| formula | space group | case | method | remark | result |
|---|---|---|---|---|---|
| P at the Σ5 (210)[001] symmetric tilt grain boundary in fcc Cu | - | substituting for Cu, 7.0 solute atoms per nm² | LAK + Landauer transport | the same calculation in r2SCAN missed its lab check on pure metals' clean boundaries; the solute changed the boundary's structure; may not be converged | specific resistance added to the clean boundary's 0.753 fΩ m²; specific resistance 0.898 fΩ m²; mean electron reflection probability 50.9 %; Landauer conductance per area 0.5669 ×10¹⁵ S/m² |
| (Al,Ti):Hf$_{0.5}$Zr$_{0.5}$O$_{2}$, tetragonal P42/nmc, 12.5% Al plus 6.25% Ti cation-site substitution with compensating vacancies on 3.12% of O sites | - | stress-free, one quasi-random Hf13Zr13Al4Ti2O62 cell | r2SCAN+rVV10 | - | effective coordination number of Ti 4.7; mean bond length of Ti 1.908 Å; effective coordination number of O 3.0; mean bond length of O 2.062 Å |
| the aqueous equilibrium [Co(C2H7NO)(H2O)4]²⁺ ⇌ [Co(C2H7NO)(OH)(H2O)3]⁺ + H⁺ | - | ligand, in any protonation state: ethanolamine | LC-ωPBE-D3(BJ)/SMD//B3LYP-D4 with no outer waters and a literature proton hydration energy | the same calculation in ωB97M-V/SMD missed its lab check; the method's mean absolute error on like measurements is 4.1 log units | pKa at 25 °C 11.3 |
| free-standing TiO$_{2}$ in the rutile structure (P42/mnm, (001) slab, thickness = 10 cation layers) | - | at +2% biaxial strain, bare | r2SCAN+rVV10 | not checked against measurements; the k-mesh can miss a band edge | electron affinity (from the bulk band edge, face with the higher vacuum level) 3.70 eV; electron affinity (from the bulk band edge, face with the lower vacuum level) 3.66 eV |
| a free-standing (011) film of 8 cation layers cut from monoclinic (P21/c) HfO2 | - | at +1.5% biaxial strain, bare | r2SCAN+rVV10 | not checked against measurements; the k-mesh can miss a band edge | ionisation energy (mean of both faces) 6.29 eV; electron affinity (mean of both faces) 1.88 eV; computed band gap (counting any surface states) 4.41 eV |
| gas-phase dissociative electron attachment e⁻ + SiH(NHMe) → Si(NHMe) + H⁻ | - | - | B2GP-PLYP-D3(BJ)//ωB97X-D3(BJ) | not checked against measurements | thermochemical threshold energy at 0 K 2.62 eV |
| N in place of O at the head-to-tail 90° domain wall on (011) in polar orthorhombic (Pca21) Hf0.5Zr0.5O2 | - | a twin that exchanges b and c, by the operation (a,c,b), cations ordered in planes that alternate along a, charge -1, defect at (0.25, 0.75, 0.75) of the non-polar parent's cell, 3-fold O site, one defect per 75 Å² of wall | LDA on r2SCAN+rVV10 geometries | not checked against measurements; the periodic cell distorts the wall's potential step; uncorrected for its images' field, which can attract the wall | size of its energy difference between the two domains 0.001 eV |
| c-Si | - | interstitial oxygen atom adjacent to an interstitial carbon atom ($\mathrm{O_{i}}$–$\mathrm{C_{i}}$), charge 0, Cs symmetry, local vibrational mode: the 5th highest of 5 | r2SCAN meta-GGA | - | isotope shift of the harmonic wavenumber (¹⁸O in place of ¹⁶O at the defect's O) -4.9 cm-1 |
| amorphous In-Ga-Zn-O (In:Ga:Zn = 2:1:2) | - | O atom (bonded to 2 In and 2 Ga at 1.95 to 2.31 Å), defect-free, quenched sample 1 | r2SCAN with semicore states | such values missed their lab check; a learned potential made the glass; the sign means little, as η is near 1 | quadrupole coupling C_Q of ¹⁷O 1.83 MHz |
| gas-phase dissociative electron attachment e⁻ + TeMe(SMe) → TeMe⁻ + SMe | - | - | CCSD(T)//ωB97X-D3(BJ) | not checked against measurements | thermochemical threshold energy at 0 K 0.45 eV |
| two-atom system of uncharged Na and P in free space | - | lowest electronic state found, relative to the separate atoms | scalar-relativistic LDA | not checked against measurements | interaction energy (1.4 Å apart) 9.157 eV; interaction energy (1.5 Å apart) 6.575 eV; interaction energy (1.6 Å apart) 4.714 eV; interaction energy (1.8 Å apart) 1.685 eV; interaction energy (2 Å apart) -0.086 eV; interaction energy (2.2 Å apart) -1.129 eV |
| gas-phase reaction Co(OAc)2 → Co(OAc) + OAc | - | - | a collision-limit estimate on ωB97M-V//PBE0-D3(BJ) | not checked against measurements | log10 of an upper bound on the high-pressure rate constant in s⁻¹ (200 °C) -33.4; log10 of an upper bound on the high-pressure rate constant in s⁻¹ (300 °C) -24.2; log10 of an upper bound on the high-pressure rate constant in s⁻¹ (400 °C) -17.7 |
| solid FeCl$_{2}$ | C2/m | etch reaction FeCl2(s) + 2 PMe3(g) → FeCl2(PMe3)2(g) | r2SCAN+rVV10 | - | overall reaction energy per atom removed -0.64 eV |
| NH$_{3}$ adsorbed on a (111) rhodium surface already carrying 1.9 ethylcyclopentadienyl ligands per square nanometer | - | 1.57 nm² cell | rev-vdW-DF2 | this method missed its lab check on clean surfaces | adsorption energy (negative if bound) -0.70 eV |
| the reaction RuF5* + Al* → RuF4* + AlF* on Ru(0001) | - | - | optB88-vdW//rev-vdW-DF2 | the same calculation in rev-vdW-DF2 missed its lab check; further bonds break past the saddle | activation barrier from the separately adsorbed reactants 0.08 eV |
| metal-ferroelectric-metal stack of (001)-oriented P4mm PbTiO$_{3}$ and Pt(001) electrodes at zero bias | - | 17 cation planes thick, ending in PbO, at -1% biaxial strain, fcc Pt strained to fit the film, abrupt single-domain model | RPBE on r2SCAN+rVV10 geometries | not checked against measurements | out-of-plane electric field in the film (negative if it opposes the polarization) -1.2 MV/cm |
| orthorhombic CaNiIn$_{2}$ intermetallic | #63 | r2SCAN structure, axes a < c < b | HSE06 + Boltzmann transport with a constant mean free path | the same calculation in r2SCAN missed its lab check; a component's sign depends on the scattering that is assumed | ordinary weak-field Hall coefficient at 295 K (negative if electron-like) (field along a) -0.990 ×10⁻¹⁰ m³/C; ordinary weak-field Hall coefficient at 295 K (negative if electron-like) (field along b) 3.73 ×10⁻¹⁰ m³/C; ordinary weak-field Hall coefficient at 295 K (negative if electron-like) (field along c) -0.999 ×10⁻¹⁰ m³/C; ordinary weak-field Hall coefficient at 295 K (negative if electron-like) (averaged over directions) 0.582 ×10⁻¹⁰ m³/C |
| Ge(111) with one Cl bonded to every outermost Ge atom | - | etch step Cl2(g) → Cl (near the surface, with no covalent bond to it) + Cl (on its neighbour Ge), with the surface's Ge-Ge parted (the first reaction of Cl2 near the Ge-Ge back bond of (*Ge)3GeCl), 1.25 nm² cell | r2SCAN+rVV10 | its electronic state is in doubt | Cl-Cl distance at the transition state (a bond that the reaction breaks) 2.36 Å; lower bound on the transition state's imaginary frequency 279 cm-1 |
| gaseous Fe(CO)4 | - | name: tetracarbonyliron | PBE0-D3(BJ)//ωB97X-D3(BJ) | a ground state's spin is unsure | electronic energy of the singlet relative to the triplet 0.42 eV |
| B in place of one Al atom 2.2 Å below the Al/Rh-terminated RhAl(110) surface | - | - | RPBE on rescaled rev-vdW-DF2 geometries | the same calculation in rev-vdW-DF2 missed its lab check on pure metals | substitution energy (B taken from gaseous BH3 minus 3/2 H2, Al returned to solid Al) 1.68 eV; segregation energy (from the like site 4.3 Å deep, negative if this site is favored) -0.30 eV |
| the gas-phase dissociative electron attachment e⁻ + Si(nBu)Cl2 → Si(nBu)Cl + Cl⁻ | - | - | r2SCAN-D4//ωB97X-D3(BJ) | not checked against measurements | thermochemical threshold energy at 0 K 0.09 eV |
| surface decomposition of CH$_{2}$CCH* to CHCCH* + H* on the Si termination of TaSi$_{2}$(10$\bar{1}$2) | - | - | RPBE//rev-vdW-DF2 | not checked against measurements; the surface itself rearranges | reaction energy (each species adsorbed separately) -0.05 eV |
| rutile TiO2 | - | (110) film strained 25% of the way to the lattice of IrO2, space group Cmm2, the ideal rutile cell's axes a ≤ b | DFT (PBEsol) | not checked against measurements | lattice constant a 4.567 Å; lattice constant b 4.567 Å; lattice constant c 2.993 Å; volume per formula unit 31.21 Å³; largest deviation of a cell angle from 90° 0.1 degrees |
| gas-phase reaction ZnMe2(NHMe2) → ZnMe2 + HNMe2 | - | - | a collision-limit estimate on PBE0-D3(BJ) | not checked against measurements; at the collision or kT/h limit | log10 of an upper bound on the high-pressure rate constant in s⁻¹ (300 °C) 13.1 |
| monoclinic P21/c ZrO$_{2}$ with 6.25% cation-site Sm doping and 1.56% of O sites vacant for charge compensation | - | stress-free, one quasi-random Zr30Sm2O63 cell | DFT (PBEsol) | not checked against measurements | shortest edge of the pseudocubic cell 5.173 Å; middle edge of the pseudocubic cell 5.220 Å; longest edge of the pseudocubic cell 5.332 Å |
| three-coordinated Si bonded to one Ge, one O and one Si near the interface of HfO$_{2}$/SiO$_{2}$ on Si$_{0.75}$Ge$_{0.25}$(001) biaxially strained to Si | - | 0.6 Å into the Si0.75Ge0.25 from interface 1, the upper (001) face of Si0.75Ge0.25 against SiO2, total charge 0, reaction: Si• + H2 → Si-H + H | r2SCAN meta-GGA | one path at one site in one model; the released atom ends up bonded, not free; the same calculation in HSE06 missed its lab check | forward barrier 0.81 eV |
| second transition state in the aqueous cleavage of the Si-F bond of Si(SiH3)3-F (a cluster model of silicon after a halogen's etch) by water (helped by F⁻) | - | 3 further explicit waters, etchant at 1 mol/L, associative path; at this point: Si-F breaks | B3LYP-D4/C-PCM | - | Si-F distance (bond to the leaving group) 2.153 Å; magnitude of the imaginary frequency 101 cm-1 |
| HfAl | Cmcm | interstitial Hf, in an open site, not as a dumbbell, lowest such form found | r2SCAN meta-GGA | - | relaxation volume (96-site supercell) 24.6 Å³ |
| platinum incorporated at one Si lattice site 3.1 Å beneath the Si-terminated (111) surface of TiSi$_{2}$ (C54) | - | axes a < b < c | BEEF-vdW on rescaled rev-vdW-DF2 geometries | the same calculation in rev-vdW-DF2 missed its lab check on pure metals; the clean surface is partly reconstructed | substitution energy (Pt taken from solid Pt, Si returned to solid Si) 0.16 eV; segregation energy (from the like site 4.4 Å deep, negative if this site is favored) -0.26 eV |
| clean Pt(111) | - | reaction MoO2Cl2 → MoO2Cl* + Cl* at a full inhibitor layer of aniline (bound by aniline → aniline*; 1.8 per nm²), less one molecule per cell,, 1.67 nm² cell, gas at 10 Pa | transition-state theory on r2SCAN+rVV10 | not checked against measurements; the product can fall back, so it assumes a further step that takes 1 s; with estimated vibrations | log10 of the net rate per site in s⁻¹, ignoring competing reactions (250 °C) 1.9; log10 of the net rate per site in s⁻¹, ignoring competing reactions (400 °C) 1.6; log10 of the net rate per site in s⁻¹, ignoring competing reactions (550 °C) 0.4 |
| intralayer interstitial S in free-standing monolayer WS$_{2}$ (2H phase) | - | - | dielectric-dependent range-separated hybrid r2SCAN | the same atoms are lower as another defect; a charge is only barely stable; such values missed their lab check | transition level above valence band (+2/+1) 0.01 eV; transition level below conduction band (+2/+1) 2.92 eV; transition level relative to the vacuum level (+2/+1) -6.42 eV; transition level above valence band (-1/-2) 2.89 eV; transition level below conduction band (-1/-2) 0.03 eV; transition level relative to the vacuum level (-1/-2) -3.54 eV |
| the reaction Al(N(CH3)2)(CH3O)* → Al(CH3O)* + N(CH3)2* on Al-terminated Al3Ta(110) | - | - | r2SCAN+rVV10//rev-vdW-DF2 | the same calculation in rev-vdW-DF2 missed its lab check | activation barrier from the adsorbed reactant 1.16 eV |